{"compound": "PdBi₃", "space_group": "#68", "method": "r2SCAN meta-GGA", "K0 [GPa]": 64}
{"compound": "Cu₇Mn₄InGe₄Se₁₆", "space_group": "#1", "method": "HSE06 hybrid DFT", "maximum local magnetic moment [Bohr magnetons]": 4.37, "saturation magnetisation μ_0M_s [T]": 0.28}
{"compound": "(100) sphalerite zinc telluride surface", "method": "r2SCAN meta-GGA", "specific surface energy [J m-2]": 0.45, "lab value": "ZnTe (F-43m): surface energy = 0.56 J/m² ((110) face, fracture energy, fracture experiments)"}
{"compound": "Ti₂SnO₆", "space_group": "#150", "method": "r2SCAN meta-GGA", "volumetric mass density [g/cm³]": 5.32, "E_compound − E_competing phases [meV atom⁻¹]": 30, "cohesive energy of the solid [eV/atom]": 6.11}